DFT results

| Compound | Space group | Case | Theory | Result | measured |
|---|---|---|---|---|---|
| (100) ordered InTe$_{0.5}$S$_{0.5}$ surface | Pmn2$_1$, no. 31 | slab thickness = 6.4 Å | PBE | electron affinity 4.9 eV | - |
| scandium | - | (111) thin film, ~8 Å thick, outermost Sc replaced by Ti | r2SCAN | net magnetic moment 1.7 μB/atom | - |
| α-quartz silica | - | N$_{\mathrm{O}}$ center, 16.7% N doping | HSE06@PBE | theoretical widest gap near the Fermi level 3.764 eV; theoretical gap between filled and empty levels 2.516 eV; net spin moment of the cell 1 μB; largest spin moment on one atom 0.285 μB | undoped SiO2 (quartz, P3121): band gap 9.0 eV (approximate) |
| HgRu$_3$B | Pm$\bar{3}$m, no. 221 | - | AM05 | theoretical band gap 0.0 eV | - |